DFT results

According to r²SCAN+rVV10, the reaction Al* + F* + SiCl4(g) → AlCl* + SiFCl3(g) at a top Al atom (originally bonded to 4 F and 2 O) on AlOF in the amorphous phase (rebuilt surface, 1.39 nm² simulation cell) (remark: not checked against measurements; one site of one small amorphous model) has a reaction energy of the ligand's uptake of -0.31 eV.